With r2SCAN, we obtain for Ru (#194) ((0001)[2-1-10] shear loading, all other σij = 0) a Ru–Ru distance for the most elongated Ru–Ru neighbor pair under 0% shear strain of 2.641 Å, a Ru–Ru distance for the most elongated Ru–Ru neighbor pair under 1.4% shear strain of 2.657 Å, a Ru–Ru distance for the most elongated Ru–Ru neighbor pair under 3.5% shear strain of 2.683 Å and a Ru–Ru distance for the most elongated Ru–Ru neighbor pair under 7% shear strain of 2.731 Å.